PBEsol gives Hf₃VSi₄Ge₄ (C222, #21) a mean interatomic distance between hafnium and its 10 nearest neighbouring atoms of 2.794 Å. r2SCAN gives HfVPt₅NiSi₈ (Pm, #6) a mean interatomic distance between hafnium and its 10 nearest neighbouring atoms of 2.738 Å and a mean interatomic distance between vanadium and its 10 nearest neighbouring atoms of 2.623 Å.